r2SCAN+D3(BJ) gives beta-oxygen (O) ((0001) biaxial strain, ε = -2%) (remark: doubtful) a direction-averaged hole mass m$_{h}$ (harmonic mean) of 4.449 m_0.
GGA-PBEsol gives triclinic CaTi$_{2}$O$_{5}$ (space group P$\bar{1}$) (lattice fixed to that of CaGe$_{2}$O$_{5}$) a direction-averaged hole mass m$_{h}$ (harmonic mean) of 1.374 m_0 and a median energy of optical transitions of 6.544 eV.
GGA-PBEsol predicts that Ba4CdO5 (space group I4/m) (on the lattice of Ba4SrO5) (remark: doubtful) has a direction-averaged hole mass m$_{h}$ (harmonic mean) of 1.056 m_0.
r²SCAN predicts that tetragonal K$_{2}$LiAg$_{3}$V$_{2}$O$_{8}$ (space group P$\bar{4}$) ((001) biaxial strain, ε = -1%) (remark: doubtful) has a direction-averaged hole mass m$_{h}$ (harmonic mean) of 1.836 m_0.
HISS gives rhombohedral LiLa$_{2}$FeO$_{6}$ (space group R$\bar{3}$) (remark: not the ground state) a direction-averaged hole mass m$_{h}$ (harmonic mean) of 1.445 m_0 and a largest on-site spin moment of 2.818 μ_B.
SCAN predicts that pseudocubic Si$_{3}$P$_{4}$ (space group P$\bar{4}$3m) has a direction-averaged hole mass m$_{h}$ (harmonic mean) of 0.315 m_0.
r2SCAN+D3(BJ) gives triclinic C$_{16}$H$_{11}$ITe (space group P1) (remark: doubtful) a direction-averaged hole mass m$_{h}$ (harmonic mean) of 3.232 m_0.
GGA-PBEsol predicts that orthorhombic Cu$_{3}$BrI$_{2}$ (space group Imm2) has a direction-averaged hole mass m$_{h}$ (harmonic mean) of 0.424 m_0, an arithmetic mean of the Voigt and Reuss shear moduli of 15.28 GPa, an E$_{VRH}$ of 41.60 GPa, an isotropic Poisson ratio (VRH) of 0.361 and a polycrystalline longitudinal sound velocity of 3.461 km s⁻¹.